DFT results

At the PET-OMat-S (machine-learned potential) level, Ta4WMo3N8 in C2/m (+2.25% biaxial strain in the (010) plane) shows a volume of 10.8 Å³ per atom. According to LAK, PtNiSi2 in Pmn21 has a density of states within about 0.2 eV of the Fermi level of 0.271 states/eV per atom. According to PET-OMAD-S (machine-learned potential), ordered Cd₀.₅Zn₀.₅Te in P-4m2 has a volume of 31.0 Å³ per atom. According to vdW-DF-C09, 1T-NbTe2 in P-3m1 (-1.5% biaxial strain in the (0001) plane) has a density of states within about 0.2 eV of the Fermi level of 0.675 states/eV per atom, a mean Fermi velocity of 4.505 10⁵ m/s, an energy relative to the unstrained cell of 4.812 meV/atom and a mean in-plane stress, positive in tension of -1.816 GPa. At the DFT-r2SCAN level, SrMg₂Bi₂ in P-3m1 (on the lattice of CaMg2Bi2) shows a shear modulus (Hill average) of 28.98 GPa, a Young's modulus (Hill average) of 72.38 GPa, an elastic constant C11 of 88.00 GPa, an elastic constant C12 of 30.05 GPa and an elastic constant C13 of 29.63 GPa. According to DFT-r2SCAN, SbGaS2Te in Imm2 (at 2 GPa) has a volume of 28.4 Å³ per atom. At the vdW-DF-C09 level, SrTiO2 in R3m shows a density of states within about 0.2 eV of the Fermi level of 0.614 states/eV per atom, a mean Fermi velocity of 2.370 10⁵ m/s, a spin polarisation near the Fermi level of -15.93 % and a largest spin moment on one atom of 0.454 μB. At the DFT-PBE level, NiCdCuAl in F-43m (on the lattice of NiPtCuAl) shows a density of states within about 0.2 eV of the Fermi level of 0.357 states/eV per atom, a mean Fermi velocity of 8.908 10⁵ m/s and a largest spin moment on one atom of 0.000 μB. At the DFT-r2SCAN level, BaSrZr₂O₆ in Pmm2 (+0.75% biaxial strain in the (001) plane) (remark: doubtful) shows a hole mass (harmonic mean over directions) of 1.322 m_e. At the HSE06@PBE level, a two-dimensional structure of ordered SnS₀.₅Se₁.₅ shows a calculated band gap of 1.45 eV. According to SevenNet-0 (machine-learned potential), Sr₃HfTi₂O₉ in P4/mmm (+0.5% biaxial strain in the (100) plane) has a volume of 13.1 Å³ per atom. According to DFT-PBEsol, MnFe₃ in P4/mmm has a density of states within about 0.2 eV of the Fermi level of 1.022 states/eV per atom, a mean Fermi velocity of 2.474 10⁵ m/s, a spin polarisation near the Fermi level of 42.14 %, a largest spin moment on one atom of 2.359 μB and an energy relative to the P2/m structure of -5.52 meV/atom.